Simulation summary

## TiPd8Cu2 (#12)
DFT (r2SCAN) results
real relative permittivity (n² − k²) at 633 nm: -16
imaginary permittivity ε″ at 633 nm: 28